GGA-PBEsol run on Ca₃Ag₃AsP₂ in P3 finished: volume = 19.6 Å³/atom
PW91 run on NbRu in R-3m finished: average DOS within approximately ±0.2 eV of the Fermi level = 1.309 states/eV per atom, mean Fermi velocity ⟨v_F⟩ = 4.110 10⁵ m/s
mBJ run on BaSrZr₂O₆ in Cmcm (remark: doubtful) finished: hole conductivity effective mass (directional harmonic mean) = 2.453 mₑ
DFT-LDA run on Sn2S3Se in P3m1, -1.5% biaxial strain in the (11-20) plane finished: computed minimum vertical band gap = 0.849 eV
bond-order (force field) run on ordered CdSe₀.₅Te₀.₅ in P3m1, ε_biax = +3% in the (0001) plane, all other strains zero (remark: without LO-TO splitting) finished: highest Γ-point phonon frequency = 200 cm^-1
PET-OMat-S (machine-learned potential) run on Mg₇PbSe₆Te₂ in Amm2 finished: modulus of rigidity (Hill average) = 9.50 GPa, VRH Young's modulus = 26.35 GPa, Voigt-Reuss-Hill Poisson ratio ν_VRH = 0.388, polycrystalline longitudinal sound velocity = 3.691 km s⁻¹, transverse elastic wave velocity in the polycrystal = 1.582 km s⁻¹, Debye temperature derived from elastic moduli = 170.8 K
GGA-PBE run on GaBi5 in P-62m (remark: doubtful) finished: average DOS within approximately ±0.2 eV of the Fermi level = 0.609 states/eV per atom
vdW-DF-cx run on CrSe2 in P-3m1, -3% biaxial strain in the (0001) plane finished: net magnetic moment μ = 0.72 μB per atom
HSE06@PBE run on ordered In₀.₅Ga₀.₅S, two-dimensional (2D) nanosheet finished: computed VBM–CBM gap = 2.97 eV
GGA-PBEsol run on Sn2SiGe3 in Cm finished: volume = 25.9 Å³/atom
optB88-vdW run on SnGe3S4 in Pm, +1% uniaxial strain along [100] finished: volume = 23.3 Å³/atom
rSCAN run on ordered Hf₀.₅Zr₀.₅O₂ in I-4m2 finished: volume = 14.1 Å³/atom
GGA-PBEsol run on MnTiPSb in P3m1, at 2 GPa finished: average DOS within approximately ±0.2 eV of the Fermi level = 0.659 states/eV per atom, mean Fermi velocity ⟨v_F⟩ = 2.568 10⁵ m/s, spin polarization around the Fermi energy = -36.04 %, largest local magnetic moment (spin contribution) = 2.425 μB
GGA-PBEsol run on CdSnAs₂ in R3m finished: mass density = 5.604 g/cm³, mean NN distance = 2.605 Å, unit-cell parameter a = 4.327 Å, lattice parameter c = 20.89 Å, mean bond length between the As site and its 4 nearest neighbours = 2.645 Å; vs measured: CdSnAs2 (chalcopyrite, I-42d): density = 5.72 g/cm³
SevenNet-0 (machine-learned potential) run on Ta₂AgCu₃ in P3m1 (remark: without LO-TO splitting) finished: highest Γ-point phonon frequency = 210 cm^-1
SevenNet-0 (machine-learned potential) run on CuSbC₂O₆ in R-3 (remark: without LO-TO splitting) finished: highest Γ-point phonon frequency = 1330 cm^-1